According to r²SCAN, ZrScLuCaS6 in C2 has a heat of formation of -2.17 eV/atom.
According to r²SCAN, Ni16Y2Ca4Si7 in I4/mmm has a heat of formation of -0.52 eV/atom.
According to r²SCAN, Ta2Y5O12 in C2/m has a heat of formation of -3.63 eV/atom.
At the r²SCAN level, AcGe2 in P4_332 shows a heat of formation of -0.47 eV/atom.
At the r2SCAN+rVV10 level, ScI2Cl in C2/m shows a heat of formation of -1.77 eV/atom.
According to r²SCAN, AlCa2SbO6 in R-3 has a heat of formation of -2.79 eV/atom.
According to HSE06, Rb3LuH6 in P21/c has a heat of formation of -0.31 eV/atom.
At the r2SCAN+rVV10 level, Cr2MnO5 in Cmcm shows a heat of formation of -2.25 eV/atom.
According to r²SCAN, CdMoW8 in C2/m has a heat of formation of 0.06 eV/atom.
At the r2SCAN+U level, W2O11P2 in Pnma shows a heat of formation of -2.28 eV/atom.
At the r2SCAN+U level, CuNdO3 in Pnma shows a heat of formation of -2.21 eV/atom.
At the r²SCAN level, UB6O12 in P-1 shows a heat of formation of -2.67 eV/atom.